Calculated properties

DFT-PBEsol run on 4H-silver, under biaxial strain of -1.5% in the (0001) plane finished: perpendicular strain ε_⊥ along the (0001) normal = 1.161 %